{"formula": "amorphous In-Ga mixed oxide with a molar In-to-Ga ratio of 3:1", "case": "In atom (with a share of the trapped electrons; neighbours O at 2.15, 2.18, 2.19 and 2.20 Å; nearest metal In at 2.97 Å; 2.79 Å from the defect) at interstitial H (charge -1; as a hydroxyl; nearest metals In at 2.5 Å, In at 2.7 Å, In at 2.7 Å, In at 2.7 Å and In at 2.8 Å)", "xc": "HSE06 ΔSCF on r²SCAN geometries", "remark": "not checked against measurements; a learned potential made the glass; it may ionize in a larger cell; metals trap two of the electrons, and in HSE06 such forms are almost never as stable as charge +1; without the cell's charged background, about 0.2 eV higher per unit of positive charge", "In 3d BE shift vs. mean In BE of the defect-free film [eV]": -0.71}
{"formula": "amorphous In-Ga-Zn-O (In:Ga:Zn = 3:1:2)", "case": "In atom (with a share of the trapped electrons; neighbours O at 2.16, 2.23, 2.24, 2.31 and 2.34 Å; nearest metal In at 2.96 Å; 2.6 Å from the defect) at interstitial H (charge -1; as a hydroxyl; nearest metals Zn at 2.4 Å, Zn at 2.4 Å, In at 2.6 Å, In at 2.7 Å and In at 2.9 Å)", "xc": "r²SCAN ΔSCF", "remark": "not checked against measurements; a learned potential made the glass; the structure isn't a minimum in HSE06; it may ionize in a larger cell; metals trap two of the electrons, and in HSE06 such forms are almost never as stable as charge +1; includes a lasting rearrangement of the glass; without the cell's charged background, about 0.2 eV higher per unit of positive charge", "In 3d BE shift vs. mean In BE of the defect-free film [eV]": -0.04}
{"formula": "melt-quenched amorphous InGaZnO4 (quench rate 3 K/ps)", "case": "nearest metal to an H on metal at an O vacancy holding one H (charge -1; with two electrons trapped on metals)", "xc": "HSE06 ΔSCF on r²SCAN geometries", "remark": "not checked against measurements; a learned potential made the glass; without the cell's charged background, about 0.2 eV higher per unit of positive charge; most sites may ionize in a larger cell; most sites are probably less stable than at charge +1", "mean shift in In 3d core-electron binding energy (ΔCEBE) across 5 sites where the atom is indium, measured from that element's average in the defect-free film [eV]": -0.19, "minimum In 3d core-level shift (CLS) across 5 In sites, referenced to the mean In binding energy in the defect-free film [eV]": -0.60, "shift in In 3d core-electron binding energy (ΔCEBE) from the In average of the film without defects, maximum of 5 indium sites [eV]": 0.22}
{"formula": "amorphous In-Ga-Zn oxide (In:Ga:Zn = 3:1:1)", "case": "nearest metal to an H on metal at interstitial H (charge -1)", "xc": "HSE06 ΔSCF on r²SCAN geometries", "remark": "not checked against measurements; a learned potential made the glass; without the cell's charged background, about 0.2 eV higher per unit of positive charge; most sites include a lasting rearrangement of the glass; most sites probably have a lower form", "mean shift in In 3d core-electron binding energy (ΔCEBE) across 10 sites where the atom is indium, measured from that element's average in the defect-free film [eV]": -0.17, "minimum In 3d core-level shift (CLS) across 10 In sites, referenced to the mean In binding energy in the defect-free film [eV]": -0.49, "shift in In 3d core-electron binding energy (ΔCEBE) from the In average of the film without defects, maximum of 10 indium sites [eV]": 0.14, "In 3d core-level shift (CLS) from the mean In 3d binding energy of the defect-free film, averaged over the 3 sites with 4 O and 1 H nearest neighbours [eV]": 0.00, "In 3d core-level shift (CLS) from the mean In 3d binding energy of the defect-free film, averaged over the 7 sites with 5 O and 1 H nearest neighbours [eV]": -0.24}
{"formula": "amorphous In-Ga mixed oxide with a molar In-to-Ga ratio of 1:1", "case": "In atom (neighbours O at 2.08, 2.15, 2.16, 2.24, 2.25 and 2.31 Å; nearest metal In at 3.17 Å), pristine structure from quench run 3", "xc": "r²SCAN ΔSCF", "remark": "not checked against measurements; a learned potential made the glass", "In 3d BE shift vs. mean In BE of the defect-free film [eV]": -0.13}
{"formula": "amorphous In-Ga-Zn-O (In:Ga:Zn = 1:2:1)", "case": "In atom (with a share of the trapped electrons; neighbours O at 2.16, 2.23, 2.32 and 2.35 Å; nearest metal Ga at 2.79 Å; 4.42 Å from the defect) at interstitial H (charge -1; as a hydroxyl; nearest metals Zn at 2.5 Å, Zn at 2.5 Å, Zn at 2.5 Å, Ga at 3.2 Å and Ga at 3.2 Å)", "xc": "HSE06 ΔSCF on r²SCAN geometries", "remark": "not checked against measurements; a learned potential made the glass; metals trap two of the electrons, and in HSE06 such forms are almost never as stable as charge +1; includes a lasting rearrangement of the glass; without the cell's charged background, about 0.2 eV higher per unit of positive charge", "In 3d BE shift vs. mean In BE of the defect-free film [eV]": -0.42}
{"formula": "amorphous In-Ga-Zn-O (In:Ga:Zn = 4:1:1)", "case": "In atom (with a share of the trapped electrons; neighbours O at 2.16, 2.22, 2.25, 2.27 and 2.61 Å; nearest metal In at 2.73 Å; 5.83 Å from the defect) at an O vacancy holding one H (charge -1; as H on metal; the missing O was bonded to 3 In and 1 Zn; nearest metals Zn at 1.6 Å, In at 2.1 Å, In at 2.2 Å, In at 3.6 Å and In at 3.7 Å)", "xc": "LAK ΔSCF on r²SCAN geometries", "remark": "not checked against measurements; a learned potential made the glass; it may ionize in a larger cell; metals trap two of the electrons, and in HSE06 such forms are almost never as stable as charge +1; includes a lasting rearrangement of the glass; without the cell's charged background, about 0.2 eV higher per unit of positive charge", "In 3d BE shift vs. mean In BE of the defect-free film [eV]": -0.17}
{"formula": "amorphous In-Ga-Zn oxide (In:Ga:Zn = 2:1:2)", "case": "In atom (neighbours O at 2.08, 2.13, 2.19, 2.26, 2.28 and 2.29 Å; nearest metal Ga at 3.00 Å; 3.1 Å from the defect) at interstitial H (charge +1; as a hydroxyl; nearest metals Ga at 2.3 Å, Ga at 2.3 Å, Zn at 2.7 Å, In at 2.8 Å and Zn at 3.0 Å)", "xc": "r²SCAN ΔSCF", "remark": "not checked against measurements; a learned potential made the glass; without the cell's charged background, about 0.2 eV higher per unit of positive charge", "In 3d BE shift vs. mean In BE of the defect-free film [eV]": -0.09}
{"formula": "a-SiO2/a-InGaZnO4 stack", "case": "In atom (bonded to 5 O at 1.99 to 2.34 Å; 2.9 Å from the defect's centre; 0.5 Å into the amorphous SiO2 from the interface) at an O vacancy with added Cl (charge +1; 0.6 Å into the amorphous InGaZnO4 from the interface) in a stack", "xc": "PBEsol ΔSCF on HSE06 geometries", "remark": "atoms' shifts narrowly missed their lab check; one small model of the interface; includes a wider rearrangement of the stack; includes this model's interface dipole", "EB − ⟨EB⟩ for In 3d (average taken inside the amorphous InGaZnO4 without the defect) [eV]": 0.43, "indium 3d chemical shift excluding final-state screening, referred to the average photoemission line inside the amorphous InGaZnO4 film without the defect [eV]": 0.19, "ΔBE(In 3d), final-state component, w.r.t. avg. BE inside defect-free a-InGaZnO4 [eV]": 0.24}
{"formula": "amorphous In-Ga-Zn-O (In:Ga:Zn = 5:1:3)", "case": "nearest metal to an H on metal at an O vacancy holding one H (charge +1)", "xc": "LAK ΔSCF on r²SCAN geometries", "remark": "not checked against measurements; a learned potential made the glass; without the cell's charged background, about 0.2 eV higher per unit of positive charge; some sites aren't minima in HSE06; some sites include a lasting rearrangement of the glass", "mean shift in In 3d core-electron binding energy (ΔCEBE) across 6 sites where the atom is indium, measured from that element's average in the defect-free film [eV]": 0.26, "minimum In 3d core-level shift (CLS) across 6 In sites, referenced to the mean In binding energy in the defect-free film [eV]": -0.04, "shift in In 3d core-electron binding energy (ΔCEBE) from the In average of the film without defects, maximum of 6 indium sites [eV]": 0.82, "In 3d core-level shift (CLS) from the mean In 3d binding energy of the defect-free film, averaged over the 3 sites with 4 O and 1 H nearest neighbours [eV]": 0.34, "In 3d core-level shift (CLS) from the mean In 3d binding energy of the defect-free film, averaged over the 3 sites with 5 O and 1 H nearest neighbours [eV]": 0.18}
{"formula": "amorphous In-Ga-Zn-O (In:Ga:Zn = 10:1:1)", "case": "In atom (neighbours O at 2.08, 2.11, 2.11, 2.24, 2.29 and 2.52 Å; nearest metal Ga at 3.18 Å; 2.52 Å from the defect) at interstitial H (charge +1; as a hydroxyl; nearest metals In at 2.5 Å, In at 2.6 Å, In at 2.7 Å, In at 2.9 Å and In at 3.1 Å)", "xc": "LAK ΔSCF on r²SCAN geometries", "remark": "not checked against measurements; a learned potential made the glass; includes a lasting rearrangement of the glass; without the cell's charged background, about 0.2 eV higher per unit of positive charge", "In 3d BE shift vs. mean In BE of the defect-free film [eV]": 0.30}
{"formula": "a-In2O3", "case": "In atom (neighbours O at 2.04, 2.06, 2.12, 2.19 and 2.43 Å; nearest metal In at 3.13 Å; 2.64 Å from the defect) at an O vacancy (charge +2; the missing O was bonded to 4 In; nearest metals In at 2.5 Å, In at 2.6 Å, In at 2.6 Å, In at 2.8 Å and In at 3.3 Å)", "xc": "r²SCAN ΔSCF", "remark": "not checked against measurements; a learned potential made the glass; without the cell's charged background, about 0.2 eV higher per unit of positive charge", "In 3d BE shift vs. mean In BE of the defect-free film [eV]": 0.45}
{"formula": "amorphous In-Ga-Zn oxide (In:Ga:Zn = 1:3:2)", "case": "In atom (with a share of the trapped electrons; neighbours O at 2.25, 2.30, 2.35, 2.56 and 2.64 Å; nearest metal Zn at 2.84 Å; 3.27 Å from the defect) at interstitial H (charge -1; as a hydroxyl; nearest metals Ga at 2.3 Å, Zn at 2.6 Å, Ga at 2.7 Å, Zn at 2.9 Å and Zn at 3.3 Å)", "xc": "r²SCAN ΔSCF", "remark": "not checked against measurements; a learned potential made the glass; metals trap two of the electrons, and in HSE06 such forms are almost never as stable as charge +1; without the cell's charged background, about 0.2 eV higher per unit of positive charge", "In 3d BE shift vs. mean In BE of the defect-free film [eV]": -0.50}
{"formula": "Al2O3 on In0.5Ga0.5As(110)", "case": "In atom (bonded to 4 As at 2.61 to 2.62 Å; 7.1 Å into the In0.5Ga0.5As from the interface) in a stack", "xc": "r²SCAN ΔSCF on HSE06 geometries", "remark": "atoms' shifts narrowly missed their lab check; one small model of the interface; the alloy is an ordered stand-in", "In 3d chemical shift from the average binding energy in the bulk-like region of the In0.5Ga0.5As [eV]": 0.03}
{"formula": "amorphous In-Ga-Zn-O (In:Ga:Zn = 1:1:2)", "case": "In atom (with a share of the trapped electrons; neighbours O at 2.13, 2.18, 2.22 and 2.25 Å; nearest metal Ga at 2.86 Å; 1.76 Å from the defect) at an O vacancy (charge 0; the missing O was bonded to 1 In, 1 Ga and 1 Zn; nearest metals Ga at 1.4 Å, In at 1.8 Å, Zn at 2.4 Å, Zn at 3.2 Å and Zn at 3.3 Å)", "xc": "r²SCAN ΔSCF", "remark": "not checked against measurements; a learned potential made the glass", "In 3d BE shift vs. mean In BE of the defect-free film [eV]": -0.11}
{"formula": "amorphous In-Ga-Zn-O (In:Ga:Zn = 4:2:3)", "case": "In atom (with a share of the trapped electrons; neighbours O at 2.08, 2.13 and 2.17 Å; nearest metal In at 2.84 Å; 1.72 Å from the defect) at an O vacancy (charge 0; the missing O was bonded to 2 In and 2 Zn; nearest metals In at 1.7 Å, In at 2.2 Å, Zn at 2.2 Å, Zn at 2.6 Å and In at 3.4 Å)", "xc": "r²SCAN ΔSCF", "remark": "not checked against measurements; a learned potential made the glass", "In 3d BE shift vs. mean In BE of the defect-free film [eV]": -0.29}